Computed values

r2SCAN run on CoPtNi6 (P-6m2, #187) finished: density of states within about 0.4 eV of the Fermi level = 1.296 states/eV per atom, spin polarisation near the Fermi level = -75.98 %, largest spin moment on one atom = 2.096 μB
r2SCAN run on AgIn (P6/mmm, #191), neutral V_In (site 1 of 2), simulation box of 36 atoms finished: density of states within about 0.4 eV of the Fermi level = 0.328 states/eV per atom
r2SCAN+SOC run on PdNi2Ge4 (R-3m, #166), Fe_Ni, 1 out of 8 finished: density of states within about 0.4 eV of the Fermi level = 0.369 states/eV per atom
HSEsol run on Au3GaAl2 (P21/m), neutral Al-on-Ga antisite, 24-atom cell finished: density of states within about 0.4 eV of the Fermi level = 0.231 states/eV per atom
HSE06 run on La3Te2S (P-3m1, #164) finished: density of states within about 0.4 eV of the Fermi level = 0.516 states/eV per atom
HSE12s run on MgPt5Pd2 (C2/m, #12) finished: density of states within about 0.4 eV of the Fermi level = 0.670 states/eV per atom
HSE03 run on Ti2Sn (Cmcm, #63), In_Sn, 1 out of 12 finished: density of states within about 0.4 eV of the Fermi level = 0.853 states/eV per atom
LDA run on MoSi7C8 (I-4m2, #119) finished: density of states within about 0.4 eV of the Fermi level = 0.270 states/eV per atom, largest spin moment on one atom = 0.000 μB
LDA run on RuRh2Al3 (P4/mmm, #123), Pb_Al (8-fold site), 1 out of 12 finished: density of states within about 0.4 eV of the Fermi level = 0.299 states/eV per atom
PBEsol run on VMo5Ge2 (P-4m2, #115), neutral v_V, simulation box of 32 atoms finished: density of states within about 0.4 eV of the Fermi level = 0.542 states/eV per atom
rev-vdW-DF2 run on YRu2GeP (I4mm, #107), neutral V_Ru, simulation box of 25 atoms finished: density of states within about 0.4 eV of the Fermi level = 0.454 states/eV per atom
HSE12 run on Fe5Al8 (I-43m, #217), Mn_Al (12-fold site), 1 out of 16 finished: density of states within about 0.4 eV of the Fermi level = 0.232 states/eV per atom, spin polarisation near the Fermi level = -7.20 %, largest spin moment on one atom = 3.368 μB
r2SCAN run on CrPt5P (P4/mmm, #123), Sb_Cr, 1 out of 4 finished: density of states within about 0.4 eV of the Fermi level = 0.548 states/eV per atom, spin polarisation near the Fermi level = 58.89 %, net spin moment of the cell = 11.56 μB, largest spin moment on one atom = 3.557 μB
HISS run on Sr2AuGe3 (Fmmm), Zn substituting for Au, 1 in 4 finished: density of states within about 0.4 eV of the Fermi level = 0.187 states/eV per atom
r2SCAN run on V6WSi (Pm-3, #200), neutral v_Si, simulation box of 32 atoms finished: density of states within about 0.4 eV of the Fermi level = 1.018 states/eV per atom
r2SCAN-L run on La2Ir2Ni (C2/m), neutral H interstitial, 30-atom cell finished: density of states within about 0.4 eV of the Fermi level = 0.625 states/eV per atom
r2SCAN run on ScHfPd4Si2 (Amm2) finished: density of states within about 0.4 eV of the Fermi level = 0.443 states/eV per atom
r2SCAN run on SrLiAgAlSe4 (C2, #5) finished: density of states within about 0.4 eV of the Fermi level = 0.323 states/eV per atom
LDA run on Sn5Ge7 (P2, #3), neutral V_Sn (site 2 of 4), simulation box of 24 atoms finished: density of states within about 0.4 eV of the Fermi level = 0.285 states/eV per atom
r2SCAN+rVV10 run on CoTeI (Pmmn) finished: density of states within about 0.4 eV of the Fermi level = 0.381 states/eV per atom
vdW-DF-cx run on HfWSi (Pnma), Ga substituting for W, 1 in 8 finished: density of states within about 0.4 eV of the Fermi level = 0.411 states/eV per atom
r2SCAN run on SrMg3Hf2Zr2Sb8 (C2/m, #12) (remark: doubtful) finished: density of states within about 0.4 eV of the Fermi level = 0.257 states/eV per atom
LDA run on Al4Nb3C6 (R-3m, #166) finished: density of states within about 0.4 eV of the Fermi level = 0.251 states/eV per atom
PBEsol run on CaPtAuAl2 (P4/nmm, #129), neutral V_Al (5-fold site), simulation box of 30 atoms finished: density of states within about 0.4 eV of the Fermi level = 0.492 states/eV per atom
N12 run on Ca2RhIn8 (P4/mmm, #123), neutral V_Ca, simulation box of 33 atoms finished: density of states within about 0.4 eV of the Fermi level = 0.432 states/eV per atom
r2SCAN run on V2AlC MAX phase (P63/mmc, #194), Cr_V, 1 out of 16 finished: density of states within about 0.4 eV of the Fermi level = 0.551 states/eV per atom
HSE06 run on ordered Hf0.8Ti0.2C (I4/m, #87), Ta_Ti, 1 out of 4 finished: density of states within about 0.4 eV of the Fermi level = 0.102 states/eV per atom
rev-vdW-DF2 run on CaLaPd5As2 (P4/mmm) finished: density of states within about 0.4 eV of the Fermi level = 0.335 states/eV per atom
AM05 run on SrLaGa2 (P-1, #2) finished: density of states within about 0.4 eV of the Fermi level = 0.867 states/eV per atom
rVV10 run on HfZrSbAs (P-6m2) finished: density of states within about 0.4 eV of the Fermi level = 0.317 states/eV per atom
r2SCAN run on Sr2CaAl9 (R-3m, #166), neutral V_Al (site 3 of 3), simulation box of 48 atoms finished: density of states within about 0.4 eV of the Fermi level = 0.382 states/eV per atom
PBEsol run on Y3TiFe8 (Cm, #8), Zn_Fe (site 2 of 4), 1 out of 24 (remark: doubtful) finished: density of states within about 0.4 eV of the Fermi level = 0.942 states/eV per atom, spin polarisation near the Fermi level = -13.19 %, net spin moment of the cell = 32.27 μB, largest spin moment on one atom = 1.824 μB